crystal & symmetry & system & functional & remark & result \\
\hline
initially clean Mo(110) with 7.2 Cl atoms added per nm² & - & recoil ejection of Cl from the surface, 4.51 eV Cl recoil perpendicular to and away from the surface, outermost site, 3 Cl–Mo surface bonds, cell area 0.84 nm², 0 K, one run & r²SCAN molecular dynamics & the fragment may still share charge with the slab where its flight was stopped & magnetic moment within the Cl's atomic spheres (at 10.47 fs) 0.00 μB; magnetic moment within the Cl's atomic spheres (at 22.95 fs) 0.00 μB; magnetic moment within the Cl's atomic spheres (at 37.62 fs) 0.00 μB; magnetic moment within the Cl's atomic spheres (at 51.96 fs) 0.00 μB; magnetic moment within the Cl's atomic spheres (at 71.99 fs) 0.00 μB; magnetic moment within the Cl's atomic spheres (at 94.9 fs) 0.00 μB \\
the reaction C2H5* → CH3* + CH2* on Al-terminated Ni2Al3(10-11) & - & - & optB88-vdW//rev-vdW-DF2 & not checked against measurements & reaction energy (each species adsorbed separately) -0.47 eV \\
α-aluminium oxide & R-3c, No. 167 & C–Ca defect pair (C_O–Ca_Al), charge -1, spin 1, about C1 symmetry, nucleus: Al with 5 O at 1.85 to 1.98 Å and 1 C at 2.08 Å, 2.08 Å from the atom with the most spin & r²SCAN on HSE06 geometries & - & quadrupole coupling eQVzz/h of ²⁷Al -3.51 MHz; net spin on the atom (in its Voronoi cell) 0.058 electrons \\
otherwise adsorbate-free GaN(10-10) surface & - & reaction N2H4(g) + Cl* → N2H3* + HCl(g) (exchange with a surface group; the molecule's H atom bonds to the surface group's Cl atom, and the rest of the molecule stays on the surface) at a surface Ga atom, adjacent N-H group, surface supercell of 1.32 nm² & rev-vdW-DF2//r²SCAN+rVV10 & not checked against measurements; a lower path may exist; the products lie above the transition state; the saddle covers only part of the step; the saddle may be that of another motion & activation barrier (from the adsorbed state) 1.67 eV; transition-state energy (relative to the separated reactants) -0.51 eV; overall barrier (largest rise from any state to a later one, desorption included) 2.56 eV \\
oxidation of the Si-Si bond in the silicon cluster model Si(OH)3-SiH2F by H2O2 in aqueous solution & - & extra explicit H2O: 3, etchant: 1 mol/L, reaction type: multistep oxidation & LC-ωPBE-D3(BJ)/SMD//B3LYP-D4 & this method missed its lab check; the change with temperature is unreliable & log10 of the Eyring rate per bond in s⁻¹ (80 °C, 1 mol/L of etchant) -0.7 \\
SiH2Cl2 adsorbed on Si-terminated tetragonal WSi2(112) precovered with 4.0 N(CH3)2 per nm² & - & 1.24 nm² cell & r²SCAN+rVV10//rev-vdW-DF2 & the same calculation in rev-vdW-DF2 missed its lab check on clean surfaces & adsorption energy (negative if bound) -0.38 eV; change in adsorption energy from the clean surface (positive if weaker) 0.01 eV \\
nitrided SiO2 layer on the basal faces of 4H-SiC & - & O atom (bonded to 2 Si at 1.62 to 1.68 Å with an angle of 118°; 3.1 Å from the defect's centre; 4.0 Å into the amorphous SiO2 from the interface at the Si face (0001) of 4H-SiC) at interstitial H (charge +1; 1.4 Å into the amorphous SiO2 from the interface at the Si face (0001) of 4H-SiC) in a stack & PBEsol ΔSCF on HSE06 geometries & atoms' shifts narrowly missed their lab check; one small model of the interface & core-level O 1s binding-energy shift (relative to the mean line inside the amorphous SiO2 without the defect) 0.70 eV; initial-state part of the O 1s shift (relative to the mean line inside the amorphous SiO2 without the defect) 1.02 eV; final-state (screening) part of the O 1s shift (relative to the mean line inside the amorphous SiO2 without the defect) -0.32 eV \\
amorphous Ga2O3 (a-Ga2O3) & - & Ga atom (bonded to 5 O; 3.89 Å from the defect) at an O vacancy (charge 0; the missing O was bonded to 3 Ga; nearest metals Ga at 1.4 Å, Ga at 1.5 Å, Ga at 2.8 Å, Ga at 3.2 Å and Ga at 3.3 Å) & DFT-r2SCAN & not checked against measurements; a learned potential made the glass; with the core hole its sign may differ & initial-state Ga 1s binding-energy shift (relative to its element's mean in the defect-free film) 0.36 eV; initial-state Ga 1s binding-energy shift (relative to the same atom without the defect) 0.26 eV \\
gas-phase ligand exchange via proton transfer PtF6 + CH3CH(CH3)OH → Pt(CH3CH(CH3)O)F5 + HF & - & - & ωB97X-D3(BJ) & a species has a lower, rearranged form & reaction entropy at 298 K and 1 bar -0.6 J/(mol K); zero-point contribution to the reaction enthalpy -11.2 kJ/mol \\
tetragonal SrTiO3 & I4/mcm & Mo on Ti's site, charge 0, spin 1, about C4h symmetry, nucleus: O with 1 Mo at 1.96 Å, 1 Ti at 1.97 Å and 2 Sr at 2.70 to 2.71 Å, 1.96 Å from the atom with the most spin, mean of 4 alike & r²SCAN on HSE06 geometries & some of the distortion may be the host's own & quadrupole coupling eQVzz/h of ¹⁷O -1.05 MHz; net spin on the atom (in its Voronoi cell) 0.035 electrons \\
amorphous GaZnO_x (Ga/Zn = 1/2) & - & Ga atom (bonded to 4 O; 3.60 Å from the defect) (the higher in coupling of 2 such) at an O vacancy holding one H (charge +1; as H on metal; the missing O was bonded to 1 Ga and 3 Zn; nearest metals Ga at 1.8 Å, Zn at 2.3 Å, Zn at 2.4 Å, Zn at 2.5 Å and Zn at 3.6 Å) & DFT-r2SCAN & such values missed their lab check; a learned potential made the glass & quadrupole coupling C_Q of ⁷¹Ga 18.0 MHz; field-gradient asymmetry η 0.24 \\
aluminium nitride & P6_3mc, No. 186 & Mg_i at the mixed-type threading dislocation (b = a+c), 1/3⟨11-23⟩ dislocation on (1-100), line parallel to [0001], energetically preferred core among those found, defect–defect distance along the line 10.0 Å & DFT-r2SCAN & this method missed its lab check in Si; the core shifts or is rebuilt, so it depends on the defects' spacing; may not be converged with the cell's size & binding energy to the dislocation (positive if they attract, Fermi level at mid-gap, charge 0 at the core and +2 in the bulk) 5.83 eV; binding energy to the dislocation (positive if they attract, charge +2) 3.71 eV; binding energy to the dislocation (positive if they attract, charge +1) 6.83 eV; binding energy to the dislocation (positive if they attract, charge 0) 9.19 eV; binding energy to the dislocation (positive if they attract, charge -1) 10.55 eV \\